Simulation summary

r2SCAN+rVV10 predicts that Fd-3m Lu2Sn2O7(110) on F-43m GaAs(110) has a work of separation of 0.745 J/m², a shortest distance across of 1.84 Å and an interface dipole of -0.509 eV. r2SCAN+rVV10 predicts that LaPb3(100) (Pm-3m) covered by Ti(0001) (P63/mmc) has a work of separation of 2.63 J/m², a shortest distance across of 2.82 Å and a contact potential of 0.575 eV. r2SCAN+rVV10 predicts that I41/amd ScVO4(100) on P3121 Te(10-10) has a work of separation of 0.329 J/m², a shortest distance across of 3.10 Å and an interface dipole of 0.475 eV. r2SCAN+rVV10 predicts that Bi2GeTe4(0001) (R-3m) covered by Sb2S3(100) (Pnma) has a work of separation of 0.226 J/m², a shortest distance across of 3.58 Å and an interface dipole of 0.0647 eV. r2SCAN+rVV10 predicts that CuInSe2(110) (I-42d) covered by AgAlO2(10-10) (P63/mmc) has a work of separation of 0.671 J/m², a shortest distance across of 2.01 Å and an interface dipole of -0.286 eV. r2SCAN+rVV10 predicts that MoSe2(0001) (P63/mmc) covered by RbHoO2(10-14) (R-3m), coincidence cell 2 has a work of separation of 0.365 J/m², a shortest distance across of 3.34 Å and an interface dipole of -0.785 eV. r2SCAN+rVV10 predicts that TiN(100) (Fm-3m) covered by Y3Ge4(001) (Cmcm) has a work of separation of 1.12 J/m², a shortest distance across of 2.44 Å and a contact potential of 0.295 eV. r2SCAN+rVV10 gives GdInO3(10-10) (P63cm) covered by LaP(100) (Fm-3m) a work of separation of 2.06 J/m², a shortest distance across of 2.35 Å and an interface dipole of 0.734 eV.